{"formula": "α-cristobalite SiO2(101) with OSiMe3 and OH coverages of 2.4 and 2.4 nm⁻²", "case": "surface Si atom (bonded to O and 2 C, and to O of the adsorbate; 1.5 Å below the adsorbate-free surface's top heavy atom) beside reacted atomic O (turned into CH3O (with CH3 from the slab, on Si)), surface concentration Γ = 0.61 nm⁻²", "xc": "r2SCAN+rVV10", "remark": "one of several forms of this termination; other products may be lower", "internuclear distance of the silicon-oxygen bond [Å]": 1.63, "internuclear distance of the silicon-carbon bond [Å]": 1.85, "surface–adsorbate Si–O bond length [Å]": 1.66}